DFT results

* Pd3Si in Pnma: RPBE//rev-vdW-DF2 (remark: counts from a falsely ferromagnetic state of an element) ΔfH at T = 298 K within the harmonic approximation -0.594 eV atom⁻¹
* CoF3 in R-3c: optB88-vdW//rev-vdW-DF2 (remark: not checked against measurements; open d shells are described poorly without a U) enthalpy of formation at 298 K from solid Co and F2 gas at 1 bar (harmonic approximation) -1.930 eV atom⁻¹
* O3-nickel dioxide: RPBE//rev-vdW-DF2 (remark: not checked against measurements) enthalpy of formation at 298 K from solid Ni and O2 gas at 1 bar (harmonic approximation) -0.532 eV atom⁻¹
* hexagonal Nb5N6 in P63/mcm: optB88-vdW//rev-vdW-DF2 (remark: not checked against measurements) enthalpy of formation at 298 K from solid Nb and N2 gas at 1 bar (harmonic approximation) -1.279 eV atom⁻¹